Relaxed structures from a DFT study of Al(CH3CH(CH2)CH3)(N(CH3)2) adsorbed on Al-terminated D023-ZrAl3(110)

They can include metastable forms and reference structures, such as a clean host or a free molecule. Learned potentials proposed many of the starting structures, and made any amorphous part.

A slab (Al67C6H15NZr18), relaxed in rev-vdW-DF2 with the first 48 atoms held:
107
Lattice="12.1265 0 0 -0.2084 12.1247 0 0 0 27.5" pbc="T T F"
Al 6.063 0 6
Al 0.993 1.01 6
Al 8.05 2.021 6
Al 2.979 3.031 6
Al 10.036 4.042 6
Al 4.966 5.052 6
Al -0.104 6.062 6
Al 6.952 7.073 6
Al 1.882 8.083 6
Al 8.938 9.094 6
Al 3.869 10.104 6
Al 10.925 11.114 6
Al 3.529 0.505 7.417
Zr 10.662 1.439 7.417
Zr 5.437 2.602 7.417
Al 0.444 3.537 7.417
Al 7.502 4.546 7.417
Zr 2.508 5.481 7.417
Zr 9.41 6.644 7.417
Al 4.416 7.579 7.417
Al 11.474 8.588 7.417
Zr 6.481 9.523 7.417
Zr 1.256 10.685 7.417
Al 8.389 11.62 7.417
Al 6.063 0 8.834
Al 0.993 1.01 8.834
Al 8.05 2.021 8.834
Al 2.979 3.031 8.834
Al 10.036 4.042 8.834
Al 4.966 5.052 8.834
Al -0.104 6.062 8.834
Al 6.952 7.073 8.834
Al 1.882 8.083 8.834
Al 8.938 9.094 8.834
Al 3.869 10.104 8.834
Al 10.925 11.114 8.834
Zr 3.451 0.581 10.25
Al 10.584 1.516 10.25
Al 5.515 2.525 10.25
Zr 0.522 3.46 10.25
Zr 7.423 4.623 10.25
Al 2.43 5.558 10.25
Al 9.488 6.567 10.25
Zr 4.495 7.502 10.25
Zr 11.396 8.665 10.25
Al 6.403 9.599 10.25
Al 1.334 10.608 10.25
Zr 8.467 11.543 10.25
Al 6.064 0.003 11.577
Al 8.048 2.01 11.637
Al 10.029 4.042 11.568
Al -0.103 6.065 11.585
Al 1.88 8.08 11.586
Al 3.867 10.1 11.581
Al 1.001 1.023 11.714
Al 2.97 3.023 11.709
Al 4.993 5.068 11.744
Al 6.941 7.06 11.719
Al 8.951 9.11 11.724
Al 10.904 11.105 11.723
Zr 9.421 6.646 13.048
Zr 1.254 10.673 13.05
Zr 10.659 1.461 13.054
Zr 5.445 2.566 13.06
Zr 2.515 5.479 13.064
Zr 6.47 9.521 13.057
Al 7.484 4.57 13.319
Al 3.431 0.559 13.358
Al 0.508 3.485 13.379
Al 4.488 7.506 13.413
Al 11.404 8.659 13.423
Al 8.419 11.611 13.418
Al 10.097 4.071 14.202
Al -0.094 6.076 14.236
Al 1.882 8.08 14.24
Al 3.852 10.087 14.23
Al 5.802 12.065 14.203
Al 8.142 2.093 14.426
Al 0.989 1.024 14.538
Al 2.948 3.047 14.525
Al 10.898 11.119 14.55
Al 4.986 5.027 14.597
Al 6.946 7.029 14.555
Al 8.938 9.116 14.552
Al 5.688 2.253 15.873
N 7.623 2.257 16.35
H 3.374 0.439 16.515
H 7.725 4.38 16.453
H 7.754 0.154 16.669
C 8.051 3.498 17.026
H 9.152 3.535 17.126
C 8.052 1.095 17.158
H 5.304 11.464 17.234
H 9.152 1.087 17.265
C 3.769 0.636 17.534
C 4.572 1.956 17.503
H 3.865 2.809 17.55
H 3.883 10.629 17.894
C 4.447 11.575 17.919
H 7.615 3.556 18.04
H 7.599 1.126 18.164
H 1.888 1.546 18.167
H 5.181 2.037 18.425
C 2.561 0.728 18.471
H 1.771 11.916 18.469
H 4.846 11.704 18.939
H 2.886 0.926 19.506

A slab (Al67C6H15NZr18), relaxed in rev-vdW-DF2 with the first 48 atoms held:
107
Lattice="12.1265 0 0 -0.2084 12.1247 0 0 0 27.5" pbc="T T F"
Al 6.063 0 6
Al 0.993 1.01 6
Al 8.05 2.021 6
Al 2.979 3.031 6
Al 10.036 4.042 6
Al 4.966 5.052 6
Al -0.104 6.062 6
Al 6.952 7.073 6
Al 1.882 8.083 6
Al 8.938 9.094 6
Al 3.869 10.104 6
Al 10.925 11.114 6
Al 3.529 0.505 7.417
Zr 10.662 1.439 7.417
Zr 5.437 2.602 7.417
Al 0.444 3.537 7.417
Al 7.502 4.546 7.417
Zr 2.508 5.481 7.417
Zr 9.41 6.644 7.417
Al 4.416 7.579 7.417
Al 11.474 8.588 7.417
Zr 6.481 9.523 7.417
Zr 1.256 10.685 7.417
Al 8.389 11.62 7.417
Al 6.063 0 8.834
Al 0.993 1.01 8.834
Al 8.05 2.021 8.834
Al 2.979 3.031 8.834
Al 10.036 4.042 8.834
Al 4.966 5.052 8.834
Al -0.104 6.062 8.834
Al 6.952 7.073 8.834
Al 1.882 8.083 8.834
Al 8.938 9.094 8.834
Al 3.869 10.104 8.834
Al 10.925 11.114 8.834
Zr 3.451 0.581 10.25
Al 10.584 1.516 10.25
Al 5.515 2.525 10.25
Zr 0.522 3.46 10.25
Zr 7.423 4.623 10.25
Al 2.43 5.558 10.25
Al 9.488 6.567 10.25
Zr 4.495 7.502 10.25
Zr 11.396 8.665 10.25
Al 6.403 9.599 10.25
Al 1.334 10.608 10.25
Zr 8.467 11.543 10.25
Al 6.067 0.001 11.581
Al 8.052 2.023 11.586
Al 10.033 4.04 11.585
Al -0.105 6.069 11.568
Al 1.892 8.085 11.637
Al 3.865 10.103 11.578
Al 1.001 1.02 11.709
Al 2.967 3.023 11.714
Al 4.975 5.072 11.723
Al 6.936 7.06 11.725
Al 8.951 9.105 11.719
Al 10.909 11.087 11.744
Zr 9.408 6.632 13.048
Zr 10.664 1.433 13.063
Zr 5.449 2.604 13.05
Zr 2.487 5.483 13.054
Zr 6.482 9.534 13.057
Zr 1.292 10.678 13.06
Al 11.45 8.604 13.319
Al 3.472 0.602 13.359
Al 0.497 3.473 13.378
Al 7.429 4.615 13.423
Al 4.426 7.549 13.418
Al 8.462 11.55 13.413
Al 6.079 0.016 14.232
Al 8.053 2.02 14.24
Al 10.023 4.031 14.236
Al 11.995 6.001 14.202
Al 3.926 10.158 14.205
Al 1.813 7.988 14.425
Al 0.975 1.043 14.524
Al 2.966 3.035 14.539
Al 4.961 5.079 14.55
Al 6.929 7.073 14.552
Al 8.983 9.101 14.555
Al 10.949 11.094 14.596
Al 1.601 10.439 15.873
N 1.64 8.504 16.349
H 11.646 8.359 16.455
H 3.54 0.695 16.555
H 3.746 8.42 16.666
C 0.409 8.052 17.027
H 0.396 6.95 17.129
C 2.812 8.103 17.158
H 4.493 10.704 17.241
H 2.844 7.004 17.267
H 1.18 0.111 17.548
C 1.846 11.557 17.509
C 3.348 0.274 17.565
H 5.486 0.012 17.937
C 4.349 11.543 17.942
H 0.344 8.488 18.041
H 2.374 2.113 18.227
H 2.772 8.558 18.162
H 1.772 10.939 18.427
C 3.21 1.46 18.525
H 4.128 2.069 18.546
H 4.225 11.118 18.953
H 3.011 1.107 19.551

A slab (Al67C6H15NZr18), relaxed in rev-vdW-DF2 with the first 48 atoms held:
107
Lattice="12.1265 0 0 -0.2084 12.1247 0 0 0 27.5" pbc="T T F"
Al 6.063 0 6
Al 0.993 1.01 6
Al 8.05 2.021 6
Al 2.979 3.031 6
Al 10.036 4.042 6
Al 4.966 5.052 6
Al -0.104 6.062 6
Al 6.952 7.073 6
Al 1.882 8.083 6
Al 8.938 9.094 6
Al 3.869 10.104 6
Al 10.925 11.114 6
Al 3.529 0.505 7.417
Zr 10.662 1.439 7.417
Zr 5.437 2.602 7.417
Al 0.444 3.537 7.417
Al 7.502 4.546 7.417
Zr 2.508 5.481 7.417
Zr 9.41 6.644 7.417
Al 4.416 7.579 7.417
Al 11.474 8.588 7.417
Zr 6.481 9.523 7.417
Zr 1.256 10.685 7.417
Al 8.389 11.62 7.417
Al 6.063 0 8.834
Al 0.993 1.01 8.834
Al 8.05 2.021 8.834
Al 2.979 3.031 8.834
Al 10.036 4.042 8.834
Al 4.966 5.052 8.834
Al -0.104 6.062 8.834
Al 6.952 7.073 8.834
Al 1.882 8.083 8.834
Al 8.938 9.094 8.834
Al 3.869 10.104 8.834
Al 10.925 11.114 8.834
Zr 3.451 0.581 10.25
Al 10.584 1.516 10.25
Al 5.515 2.525 10.25
Zr 0.522 3.46 10.25
Zr 7.423 4.623 10.25
Al 2.43 5.558 10.25
Al 9.488 6.567 10.25
Zr 4.495 7.502 10.25
Zr 11.396 8.665 10.25
Al 6.403 9.599 10.25
Al 1.334 10.608 10.25
Zr 8.467 11.543 10.25
Al 6.075 0.001 11.557
Al 8.046 2.017 11.592
Al 10.039 4.036 11.586
Al -0.1 6.062 11.587
Al 1.879 8.081 11.59
Al 3.864 10.114 11.586
Al 0.998 1.022 11.719
Al 2.96 3.014 11.732
Al 4.978 5.063 11.721
Al 6.953 7.074 11.694
Al 8.959 9.114 11.723
Al 10.909 11.101 11.727
Zr 9.431 6.637 13.043
Zr 6.469 9.539 13.042
Zr 1.255 10.67 13.049
Zr 10.644 1.448 13.059
Zr 5.443 2.581 13.064
Zr 2.514 5.483 13.071
Al 3.445 0.548 13.346
Al 0.478 3.485 13.369
Al 7.416 4.64 13.358
Al 11.41 8.65 13.411
Al 8.437 11.57 13.42
Al 4.493 7.505 13.462
Al 8.051 2.054 14.239
Al 10.028 4.048 14.238
Al -0.093 6.063 14.242
Al 1.884 8.078 14.244
Al 3.857 10.091 14.236
Al 5.83 12.09 14.192
Al 0.999 1.024 14.54
Al 2.902 3.026 14.521
Al 6.986 7.111 14.479
Al 8.953 9.111 14.551
Al 10.908 11.103 14.555
Al 4.969 5.069 14.692
Al 5.326 2.552 15.897
H 7.454 4.58 16.456
H 6.424 11.956 16.518
N 5.333 4.438 16.566
H 3.28 4.467 17.122
H 8.005 1.797 17.215
C 6.634 4.813 17.154
H 4.333 0.7 17.296
C 5.277 1.267 17.423
H 6.671 5.896 17.377
C 6.453 0.282 17.527
C 4.26 4.756 17.531
H 4.235 5.842 17.739
C 7.747 0.99 17.925
H 8.599 0.294 17.954
H 6.806 4.264 18.098
H 5.045 10.688 18.13
H 5.174 1.806 18.385
H 4.418 4.222 18.484
H 6.782 10.521 18.496
C 5.943 11.233 18.461
H 7.642 1.45 18.922
H 5.758 11.595 19.486

A slab (Al67C6H15NZr18), relaxed in rev-vdW-DF2 with the first 48 atoms held:
107
Lattice="12.1265 0 0 -0.2084 12.1247 0 0 0 27.5" pbc="T T F"
Al 6.063 0 6
Al 0.993 1.01 6
Al 8.05 2.021 6
Al 2.979 3.031 6
Al 10.036 4.042 6
Al 4.966 5.052 6
Al -0.104 6.062 6
Al 6.952 7.073 6
Al 1.882 8.083 6
Al 8.938 9.094 6
Al 3.869 10.104 6
Al 10.925 11.114 6
Al 3.529 0.505 7.417
Zr 10.662 1.439 7.417
Zr 5.437 2.602 7.417
Al 0.444 3.537 7.417
Al 7.502 4.546 7.417
Zr 2.508 5.481 7.417
Zr 9.41 6.644 7.417
Al 4.416 7.579 7.417
Al 11.474 8.588 7.417
Zr 6.481 9.523 7.417
Zr 1.256 10.685 7.417
Al 8.389 11.62 7.417
Al 6.063 0 8.834
Al 0.993 1.01 8.834
Al 8.05 2.021 8.834
Al 2.979 3.031 8.834
Al 10.036 4.042 8.834
Al 4.966 5.052 8.834
Al -0.104 6.062 8.834
Al 6.952 7.073 8.834
Al 1.882 8.083 8.834
Al 8.938 9.094 8.834
Al 3.869 10.104 8.834
Al 10.925 11.114 8.834
Zr 3.451 0.581 10.25
Al 10.584 1.516 10.25
Al 5.515 2.525 10.25
Zr 0.522 3.46 10.25
Zr 7.423 4.623 10.25
Al 2.43 5.558 10.25
Al 9.488 6.567 10.25
Zr 4.495 7.502 10.25
Zr 11.396 8.665 10.25
Al 6.403 9.599 10.25
Al 1.334 10.608 10.25
Zr 8.467 11.543 10.25
Al 6.065 0.003 11.578
Al 8.047 2.01 11.637
Al 10.028 4.042 11.568
Al -0.104 6.065 11.585
Al 1.88 8.081 11.585
Al 3.868 10.1 11.585
Al 1.002 1.023 11.716
Al 2.971 3.023 11.703
Al 4.992 5.068 11.737
Al 6.941 7.06 11.72
Al 8.951 9.11 11.724
Al 10.905 11.104 11.723
Zr 9.422 6.645 13.047
Zr 10.658 1.46 13.054
Zr 5.443 2.568 13.06
Zr 2.515 5.479 13.06
Zr 6.471 9.521 13.057
Zr 1.254 10.672 13.051
Al 7.484 4.571 13.324
Al 3.432 0.558 13.363
Al 0.51 3.482 13.388
Al 4.485 7.511 13.41
Al 11.405 8.658 13.421
Al 8.418 11.61 13.415
Al 10.096 4.069 14.203
Al -0.093 6.074 14.237
Al 1.882 8.077 14.239
Al 3.853 10.087 14.239
Al 5.802 12.06 14.207
Al 8.14 2.088 14.426
Al 0.989 1.02 14.539
Al 2.951 3.047 14.518
Al 10.896 11.118 14.548
Al 4.983 5.037 14.579
Al 6.947 7.029 14.551
Al 8.94 9.116 14.55
Al 5.684 2.237 15.862
N 7.615 2.243 16.351
H 7.739 4.364 16.456
H 7.684 0.139 16.688
H 2.977 3.228 16.982
C 8.054 3.478 17.03
H 9.156 3.504 17.132
H 4.021 0.915 17.246
H 9.133 1.028 17.23
C 8.031 1.074 17.157
C 4.574 1.847 17.476
H 4.961 4.611 17.588
C 3.573 2.942 17.883
H 7.616 3.54 18.043
H 7.612 1.131 18.176
H 5.216 1.609 18.346
C 4.287 4.204 18.364
H 2.014 1.569 18.547
H 3.575 4.999 18.63
C 2.565 2.444 18.923
H 1.833 3.226 19.182
H 4.902 3.982 19.253
H 3.086 2.143 19.847

A slab (Al67C6H15NZr18), relaxed in rev-vdW-DF2 with the first 48 atoms held:
107
Lattice="12.1265 0 0 -0.2084 12.1247 0 0 0 27.5" pbc="T T F"
Al 6.063 0 6
Al 0.993 1.01 6
Al 8.05 2.021 6
Al 2.979 3.031 6
Al 10.036 4.042 6
Al 4.966 5.052 6
Al -0.104 6.062 6
Al 6.952 7.073 6
Al 1.882 8.083 6
Al 8.938 9.094 6
Al 3.869 10.104 6
Al 10.925 11.114 6
Al 3.529 0.505 7.417
Zr 10.662 1.439 7.417
Zr 5.437 2.602 7.417
Al 0.444 3.537 7.417
Al 7.502 4.546 7.417
Zr 2.508 5.481 7.417
Zr 9.41 6.644 7.417
Al 4.416 7.579 7.417
Al 11.474 8.588 7.417
Zr 6.481 9.523 7.417
Zr 1.256 10.685 7.417
Al 8.389 11.62 7.417
Al 6.063 0 8.834
Al 0.993 1.01 8.834
Al 8.05 2.021 8.834
Al 2.979 3.031 8.834
Al 10.036 4.042 8.834
Al 4.966 5.052 8.834
Al -0.104 6.062 8.834
Al 6.952 7.073 8.834
Al 1.882 8.083 8.834
Al 8.938 9.094 8.834
Al 3.869 10.104 8.834
Al 10.925 11.114 8.834
Zr 3.451 0.581 10.25
Al 10.584 1.516 10.25
Al 5.515 2.525 10.25
Zr 0.522 3.46 10.25
Zr 7.423 4.623 10.25
Al 2.43 5.558 10.25
Al 9.488 6.567 10.25
Zr 4.495 7.502 10.25
Zr 11.396 8.665 10.25
Al 6.403 9.599 10.25
Al 1.334 10.608 10.25
Zr 8.467 11.543 10.25
Al 8.044 2.023 11.586
Al 10.036 4.047 11.588
Al 12.02 6.061 11.591
Al 1.893 8.08 11.583
Al 3.87 10.114 11.56
Al 5.853 12.12 11.599
Al 1.013 1.031 11.722
Al 2.967 3.014 11.726
Al 4.976 5.056 11.715
Al 6.936 7.054 11.729
Al 8.95 9.106 11.721
Al 10.926 11.115 11.694
Zr 10.654 1.461 13.042
Zr 2.491 5.481 13.047
Zr 1.274 10.674 13.046
Zr 5.446 2.583 13.06
Zr 9.411 6.651 13.072
Zr 6.461 9.526 13.064
Al 4.458 7.497 13.336
Al 3.478 0.554 13.428
Al 0.505 3.477 13.407
Al 7.449 4.58 13.375
Al 8.482 11.537 13.354
Al 11.399 8.665 13.463
Al 8.056 2.011 14.238
Al 10.036 4.053 14.243
Al 12.018 6.064 14.246
Al 1.869 8.071 14.232
Al 3.836 10.081 14.193
Al 5.884 12.123 14.253
Al 1.006 1.03 14.546
Al 4.975 5.059 14.528
Al 6.946 7.001 14.513
Al 10.96 11.151 14.478
Al 2.966 3.019 14.552
Al 8.959 9.102 14.691
Al 6.436 9.415 15.906
H 3.973 7.839 16.529
H 8.414 11.579 16.457
N 8.326 9.455 16.564
H 8.43 7.402 17.11
C 8.671 10.765 17.152
H 4.509 10.31 17.297
C 5.154 9.421 17.437
H 9.753 10.829 17.373
C 8.672 8.39 17.529
H 5.952 6.762 17.623
C 4.268 8.161 17.55
H 9.754 8.409 17.753
H 2.391 9.24 17.837
H 8.121 10.921 18.098
H 4.422 6.086 18.219
C 5.035 7 18.186
C 2.976 8.443 18.323
H 2.341 7.544 18.385
H 5.675 9.591 18.4
H 8.116 8.52 18.474
H 5.327 7.251 19.221
H 3.204 8.771 19.351
